First-principles data

Within r²SCAN, TaVRe₂ intermetallic [Fm-3m] is found to have a mean atomic volume of 15 Å3/atom. Within r²SCAN, Mg2Ti3N5 [R-3m] is found to have a B_0 of 231 GPa. Within the Bethe-Salpeter equation (on r2SCAN's bands, from G0W0's gap), the rubidium erbium chloride Rb₂ErCl₅ [Pnma] (remark: 4f levels left out) is found to have a computed first bright exciton energy (based on the G0W0 gap) of 7.16 eV. Within r2SCANh, the thallium calcium telluride Tl₂CaTe₂ [R-3m] is found to have a mean atomic volume of 35 Å3/atom. In experiments on Mo2B (I4/mcm), the formation enthalpy is -25.5 kcal/mol (298 K). Within r²SCAN, dimolybdenum boride [Fddd] is found to have an E_form of -0.3 eV atom⁻¹. Within r2SCAN+rVV10, the (11-2) surface of Cs2BeGeTe4 [C2/c] is found to have a surface energy σ of 0.3 J/m². Within r2SCAN0, the rubidium hafnium oxide Rb₂HfO₃ [Cmcm] is found to have a computed direct band gap of 6.24 eV, a crystal density of 5.75 g/cm^3 and an energy above the convex hull of competing phases of -48 meV per atom. Within r²SCAN, the strontium beryllium oxide SrBe₃O₄ [P-62c] is found to have an ε_inf of 2.98, a lowest zone-center optical phonon frequency of 98 cm^-1 and a highest Γ-point phonon frequency including LO–TO splitting of 1109 cm^-1. Ba3BN3 [Cmcm] was studied in r²SCAN, where its crystal density equals 5.25 g/cm^3 and its cohesive energy of the solid equals 4.82 eV atom⁻¹. Co3BO6 [Pnma] was studied in r²SCAN, where its E_form equals -1.6 eV atom⁻¹. Within r2SCAN, with independent particles, the scandium iridium boride ScIr₃B [P-6m2] is found to have an imaginary part of the film's refractive index at 365 nm of 2.75 and a film refractive index at 365 nm of 2.40. Within r²SCAN, a (10-10)-oriented surface of tungsten silicide WSi [P-6m2] is found to have a surface energy σ of 2.6 J/m². Ag2Be6ScAlO10 [P-3m1] was studied in r²SCAN, where its crystal density equals 4.67 g/cm^3, its energy above the convex hull of competing phases equals 106 meV per atom and its cohesive energy of the solid equals 5.85 eV atom⁻¹. Within HSE06+D3, Al₂GeTe [I-42d] is found to have a net magnetization of 0.0 Bohr magnetons per atom. Within r2SCAN+U, the aluminum molybdenum oxide AlMoO₃ [R3m] is found to have a modulus of rigidity of 88 GPa and an elastic modulus of 233 GPa. Within r2SCAN+rVV10, a (211)-oriented surface of titanium niobium telluride Ti₅NbTe₂ [P-4m2] is found to have a surface energy σ of 1.6 J/m².